Calculated properties

amorphous mixed oxide of indium, gallium and zinc in the atomic proportions 1:4:1, 102 O atoms, defect-free, quenched sample 4 | r²SCAN (remark: not checked against measurements; a learned potential made the glass) | standard deviation of the initial-state O 1s core-level shift across atoms: 0.41 eV | lowest initial-state O 1s core-level shift (CLS) with respect to the mean binding energy: -0.86 eV | highest O 1s binding energy shift from the atoms' average in the initial-state approximation: 0.89 eV
amorphous mixed oxide of indium, gallium and zinc in the atomic proportions 2:1:3, 90 O atoms, defect-free, quenched sample 4 | r²SCAN (remark: not checked against measurements; a learned potential made the glass) | standard deviation of the initial-state O 1s core-level shift across atoms: 0.36 eV | lowest initial-state O 1s core-level shift (CLS) with respect to the mean binding energy: -0.78 eV | highest O 1s binding energy shift from the atoms' average in the initial-state approximation: 0.77 eV